When a freestanding 0.76-nm-thick (111)-oriented thin film of CoSi (cobalt monosilicide) (P213) (12 atomic layers, inequivalent faces, top face Co-terminated and cut 0.71 Å above the next Si layer, ordered F overlayer of 3 atoms/nm² on the top face, T = 300 K, transport along [1-21]) is calculated with PBEsol on rescaled r²SCAN geometries (remark: not checked against measurements; functionals differ widely on its moments), the ballistic conductance per width (Fermi level shifted by -0.2 eV) is 3.30 G₀/nm, the ballistic conductance per width (Fermi level shifted by -0.1 eV) is 3.40 G₀/nm, the ballistic conductance per width (Fermi level shifted by +0.1 eV) is 2.36 G₀/nm and the ballistic conductance per width (Fermi level shifted by +0.2 eV) is 2.42 G₀/nm. We ran HSE06 hybrid DFT on a dangling bond on a Ge atom back-bonded to three O atoms near the interface between nitrided GeO2 and Ge(001) (5.1 Å into the amorphous GeO2 from interface 1, total charge 0, reaction: Ge• + HCl → Ge-Cl + H) (remark: one path at one site in one model; the released atom ends up bonded, not free; not checked against measurements) and found that its energy of the initial state relative to the neutral dangling bond alone and HCl in the gas is 0.53 eV, its energy of the transition state relative to the neutral dangling bond alone and HCl in the gas is 1.44 eV and its energy of the final state relative to the neutral dangling bond alone and HCl in the gas is 0.25 eV. When the adsorbed product of the step Hf(NMe2)3* → Hf(NMe2)2* + NMe2* (earlier: Hf(NMe2)4 dissociates at its bond to NMe2) on bare TiN(100) surface (adsorbate coverage of 0.86 per nm²) is calculated with r²SCAN on r²SCAN+rVV10 geometries (remark: the program warned about the relaxation's electronic state; the product may have lower forms), the work function with the adsorbate is 2.78 eV. When a Ga dopant on an Al site adjacent to a F dopant on an O site in α-alumina (charge 0, spin 1/2, about C1 symmetry, nucleus: F with 3 Al at 1.80 to 2.10 Å, part of the defect, 2.29 Å from the atom with the most spin) is calculated with r²SCAN on HSE06 geometries (remark: this charge is never the stable one), the net spin on the atom (in its Voronoi cell) is 0.111 electrons.